Calculations on tetragonal CoNiSi4 [I41/amd, no. 141] with rev-vdW-DF2 (remark: doubtful: it includes the strain energy of another functional's geometry) yield a formation enthalpy of -0.44 eV/atom.